Computed values

compound	symmetry	system	functional	result
double perovskite NbScCa2O6	-	-	r2SCAN	density 4.28 g/cm^3; energy above the lowest-energy combination of other phases -25 meV per atom; energy of cohesion 6.59 eV per atom
AgPt2Li3	P-3m1, #164	-	r2SCAN	average volume per atom 14.3 Å3/atom
PtSrC3	P6/mmm, #191	-	r2SCAN	magnetic moment 0.00 μB per atom
ZrMnAg2S4	Pm, #6	element: Mn	PBEsol+U+V	mean linear-response U 6.07 eV; linear-response inter-site V averaged over the ligands 0.36 eV; d character of the VBM (PBEsol+U+V) 26 %
AlIn2Mg2Li5	R-3m, #166	wavelength: 300, thickness: 10	PBEsol, for the best-conducting or the mean polarisation	lowest plasmon resonance energy (max-conductivity or avg. polarization) 11.41 eV
cubic cesium lead fluoride	-	-	HSE06	calculated minimum direct band gap 3.81 eV
CaTe3	Im-3m, #229	-	PBEsol	magnetic moment 0.00 μB per atom
SnFe3	Pm-3m, #221	-	phonons alone in PBEsol, with the spins held in order, at 300 K	intrinsic (phonon-limited) resistivity ρ at 300 K 33.07 μΩ·cm; electron MFP for e-ph scattering ℓe-ph(300 K) 6.6 nm